Simulation summary

- hexagonal NaLuO2 (P63/mmc), -1% uniaxial deformation along [1-100]: DFT (LDA) calculated E_g^dir 3.369 eV